DFT results

tetragonal (P42/nmc) ZrO2 with Sm on 6.25% of the cation sites and compensating vacancies on 1.56% of the O sites, stress-free, one quasi-random Zr30Sm2O63 cell; DFT-HSE06 (remark: the same calculation in r2SCAN+rVV10 missed its lab check); average low-frequency dielectric constant at constant strain 45.3; minimum principal value of the static relative permittivity tensor at fixed strain 21.6; intermediate principal static dielectric constant at constant strain 56.6; maximum principal value of the clamped static dielectric tensor (constant strain) 57.8
P42/nmc ZrO2 in which germanium atoms grouped on neighbouring sites replace 12.5% of the host cations, variable-cell relaxation to zero stress, Zr28Ge4O64 supercell; DFT-PBEsol (remark: the same calculation in r2SCAN+rVV10 missed its lab check); average low-frequency dielectric constant at constant strain 39.4; minimum principal value of the static relative permittivity tensor at fixed strain 20.4; intermediate principal static dielectric constant at constant strain 46.9; maximum principal value of the clamped static dielectric tensor (constant strain) 50.8